Calculated properties

OH-terminated α-cristobalite SiO2(101) with 4.9 OH nm⁻² as single silanols, reaction In-O-H* + Zr(NMe2)4 → In-O-Zr(NMe2)3* + HNMe2 (next cycle's ligand exchange; following O-H* + InMe3 → O-InMe2* + CH4 and then O-InMe2* + H2O → O-InMe(OH)* + CH4 and then O-InMe(OH)* + H2O → O-In(OH)2* + CH4; the grafted In is bonded to one O and one OH of the surface), A_cell = 1.63 nm²
functional: HSE06-D3(BJ)//r²SCAN+rVV10
remark: r2SCAN+rVV10 missed its lab check on barriers; a barrierless path may exist; a lower path may exist; the starting surface has a lower form
intrinsic activation energy (adsorbed state to transition state): 0.40 eV
transition-state energy relative to the separated reactants: -1.80 eV
E(TS) − E(adsorbed products): 1.08 eV
overall E_a (max. rise from any state to a later state, incl. desorption): 1.38 eV

otherwise clean Si(001)-2×1, with its top layer of Ge, reaction SiHCl* → SiCl* + H* (decomposition of an adsorbed fragment; the group's H moves to a surface Ge atom that is two bonds from its site) bridging the two atoms of one dimer (Ge and Ge), 2.36 nm² cell
functional: rev-vdW-DF2//r²SCAN+rVV10
remark: r2SCAN+rVV10 missed its lab check on barriers
barrier height ΔE‡: 0.97 eV
ΔE‡_rev: 0.77 eV

otherwise H-covered Si(001)-2×1 with rebonded SB steps, reaction Br* + H* → HBr(g) (recombinative desorption) at the two atoms of the upper terrace's last dimer (Si-Br and Si-H), 4.73 nm² cell
functional: HSE06-D3(BJ)//r²SCAN+rVV10
remark: r2SCAN+rVV10 missed its lab check on barriers; a structure isn't fully relaxed; no saddle was found
forward reaction barrier, E_a,fwd: 3.01 eV

β-Si3N4(0001) with 6.0 NH2 and 6.0 NH per nm², etch step (*N)2GeF2 + HF(g) → (*N)GeF3···*NH (HF adding across the Ge-N back bond; once the site has reacted with 1 HF; Ge in place of the reacting Si atom; the site also has a dative bond to *NH2), 1.50 nm² cell
functional: HSE06-D3(BJ)//r²SCAN+rVV10
remark: r2SCAN+rVV10 missed its lab check on barriers
barrier height measured from the adsorbed state: 0.85 eV
transition-state energy relative to the separated reactants: -0.01 eV
backward reaction barrier: 0.43 eV

H-terminated Ge(111) (one H per surface Ge atom), etch step (*Ge)SiBr3 + HCl(g) → *GeH + SiBr3Cl(g) (HCl breaking the last Si-Ge back bond), A_cell = 1.25 nm²
functional: RPBE//r²SCAN+rVV10
remark: r2SCAN+rVV10 missed its lab check on barriers
barrier height ΔE‡ above the adsorbed pre-reaction complex: 2.05 eV
transition-state energy relative to the separated reactants: 2.14 eV
E(TS) − E(adsorbed products): 2.77 eV
overall E_a (max. rise from any state to a later one, incl. desorption): 2.14 eV